With PBEsol, we obtain for SnGe2N4 in R3m a mean electron effective mass of 0.15 m_e. Calculations on monoclinic O6Si2Ti in C2 (+1% (100) biaxial strain) with r2SCAN (remark: doubtful) yield a mean electron effective mass of 5.58 m_e. With PET-OMat-S (machine-learned potential), we obtain for orthorhombic HgPb2Te3 in Imm2 a shear modulus (Hill average) of 10.59 GPa, a Young's modulus (Hill average) of 26.61 GPa, a Poisson's ratio (Hill average) of 0.256, a longitudinal speed of sound in a polycrystal of 2.017 km/s, a transverse speed of sound in a polycrystal of 1.155 km/s and an elastic Debye temperature of 117.0 K. With GFN1-xTB (tight binding), we obtain for monoclinic GaIn5N6 in Cm a volume of 16.5 Å³/atom.